Computed values

Crystal	Space group	System	Functional	Isochoric heat capacity [MJ/(m³ K)]
Ba6Y2W3O18	R-3m, rhombohedral	evaluated at temperature T = 600 K	DFT-r2SCAN	2.63